crystal, space group, method, remark, formation energy [eV per atom]
intermetallic Ta4RhFe3, "P4/mmm, tetragonal", r²SCAN+rVV10, -, -0.12
ZrSi4C3Ge2, "Imm2, orthorhombic", rev-vdW-DF2, -, 0.09
intermetallic Au2Ag3, "I4/mmm, tetragonal", SCAN, doubtful: it includes the strain energy of another functional's geometry, -0.07
lanthanum iridium cobalt oxide LaIrCoO6, "P312, trigonal", PBEsol, -, -1.65
lithium niobium ruthenium silicide LiNbRuSi, "F-43m, cubic", PET-OMat-S (machine-learned potential), -, -0.51
titanium platinum germanide TiPtGe, "P21/m, monoclinic", LDA, doubtful: it includes the strain energy of another functional's geometry, -0.64
MoRbO3Cl, "P21/m, monoclinic", HSE06, doubtful: it includes the strain energy of another functional's geometry, -1.80
intermetallic Hg7In, "Fm-3m, cubic", PET-OMat-S (machine-learned potential), -, -0.01
francium copper silver antimonide Fr3CuAg2Sb2, "C2/m, monoclinic", PET-MAD-S 1.6 (machine-learned potential), -, -0.32
ordered Mg0.5Zn0.5Se, "P-6m2, hexagonal", PET-MAD-S 1.6+D3(BJ) (machine-learned potential), -, -1.02
intermetallic SrGa6, "Pm-3m, cubic", HSE06, doubtful: it includes the strain energy of another functional's geometry, 0.03
TaAu6Sb, P4/mmm, r²SCAN, -, 0.14